Q: What does r²SCAN give for Rh2O3(II)-type Fe2O3 (space group Pbcn) (-2.25% biaxial strain in the (100) plane, other dimensions held)?
A: The mean distance to the nearest neighbour is 1.949 Å, the shortest distance from Fe to its first shell of neighbours is 1.949 Å and the longest distance from Fe to its first shell of neighbours is 2.173 Å.

Q: What does PBEsol give for Co4InSn2Sb (cobalt indium tin antimonide) (space group No. 139) (on the lattice of Ag4InSn2Sb)?
A: The mean distance to the nearest neighbour is 2.702 Å and the mean distance from the Co site to its 6 nearest neighbours is 2.844 Å.

Q: What does r²SCAN give for cubic ZrBaO3 (space group No. 221) (-3% biaxial strain in the (110) plane, other dimensions held)?
A: The mean distance to the nearest neighbour is 2.221 Å, the shortest distance from Zr to its first shell of neighbours is 2.039 Å and the longest distance from Zr to its first shell of neighbours is 2.071 Å.

Q: What does HSE06+D3 give for ordered GaTe0.5Se0.25S0.25 (space group No. 6) (+2% uniaxial strain along [010], other dimensions held)?
A: The mean distance to the nearest neighbour is 2.469 Å, the shortest distance from S to its first shell of neighbours is 2.343 Å and the longest distance from S to its first shell of neighbours is 2.421 Å.